Calculated properties

crystal  space group  system  measured  theory  theoretical Eg [eV]
Pd3Sn  Pmmn, #59  -  -  mBEEF  0.00
zeta-phase Ta4C3  -  -  -  TASK  0.00
InSeS  C2/m, #12  -  -  sX-LDA  1.05
AgAu6In  P-6m2, #187  -  -  hybrid DFT (HSE06)  0.00
Ti2HfTaC2N2  Cm  1 + 1 superlattice  -  optPBE-vdW  0.00
AgCuAuI2Br2  C2, #5  superlattice with 1/1 periodicity  -  vdW-DF3-opt2  0.00
ZrSe2  R3m, #160  -  ZrSe2 (phase not stated): band gap = 1.2 eV (single crystal, 298 K, indirect, E perpendicular to c, optical transmission)  HISS  0.85
SrLiCuO2  Imma, #74  superlattice with 1/1 periodicity  -  PBE0  4.09
Ge  P43212  -  -  vdW-DF3-opt1  0.29
RhAuCd4  P4/mmm, #123  -  -  DFT (PBEsol)  0.00
Hf3Zr3FeSe2  P31m  2 + 2 superlattice  -  rVV10  0.00
Cs2BiSbS4  R3m, #160  superlattice with 1/1 periodicity  -  hybrid DFT (HSE06)  1.15
SrIrRhB2  F222  1 + 1 superlattice  -  SCAN  0.00
Ba2PtCuBiSb  P3m1, #156  superlattice with 2/2 periodicity  -  DFT (PBEsol)  0.00
2H-AuAlO2  -  -  -  hybrid DFT (HSE06)  0.82
ZrTiPt2Si4  Amm2, #38  superlattice with 1/1 periodicity  -  DFT (PBEsol)  0.00
Ti6SnPb  Pm-3  1 + 1 superlattice  -  r2SCAN+rVV10  0.00
RuIn2  P4/mmm, #123  -  -  PBEsol+DMFT  0.00
In2SeS  P2/m, #10  superlattice with 1/1 periodicity  -  r2SCANh  1.92
Zr2CuP2  P63/mmc, #194  -  -  DFT (r2SCAN)  0.00
NaCuMnSe2  P3m1, #156  -  -  PBEsol0  2.08
CdHgSe2  P4/nmm, #129  superlattice with 4/4 periodicity  -  DFT (r2SCAN)  0.00
Sc4CoZnAl2  R-3m, #166  -  -  PBEsol+DMFT  0.00
SrCaMgGa7  Pmm2  1 + 1 superlattice  -  DFT (r2SCAN)  0.00
Ag2ScInS4  I-4  1 + 1 superlattice  -  WC  1.42
CdHgSeS  R3m, #160  superlattice with 1/1 periodicity  -  r2SCAN+rVV10  0.00
Na2Cu2BrClI2  P3m1, #156  superlattice with 1/1 periodicity  -  evGW0@PBEsol  2.90
TiCoPdIn  P4/nmm, #129  -  -  DFT (r2SCAN)  0.00
LiAuS  Cmcm, #63  -  -  DFT (PBEsol)  0.92
TiMoMgC  P63mc, #186  -  -  HSE12  0.00
BaHgO2  R-3m  -  -  RS-DDH  4.76
NiAuCuIn  P42/mmc, #131  -  -  DFT-LDA  0.00